La$_{8}$PtAu$_{2}$ (C2/m), (110) slab, 10.0 Å film by hybrid DFT (HSE06) → density of states N(E) averaged over approximately E$_{F}$ ± 0.2 eV 1.054 states/eV per atom
WNi$_{2}$ (P6/mmm) by DFT (PBEsol) → formation enthalpy -0.08 eV atom⁻¹